First-principles data

Si2N2O (amorphous), reaction Si-O + CH3OH → Si-OCH3 + H-O of one molecule with one Si-O bond, at one 1.63 Å bond picked for a low transition state, with the attacked Si bonded to 3 O and 1 N, and the leaving O to 2 Si at an angle of 122° to the bond, at the transition state
functional: r2SCAN+rVV10
remark: a learned potential made the glass; the attacked bond doesn't fully break
imaginary frequency (rest of the glass fixed): 1082 1/cm
distance of the departing oxygen atom from the attacked silicon atom: 1.85 angstrom
separation between the Si under attack and the incoming molecule's O: 1.71 angstrom
O–H distance (O from the molecule, H the transferred atom): 1.20 angstrom
O(leaving)–H(transferred) distance: 1.23 angstrom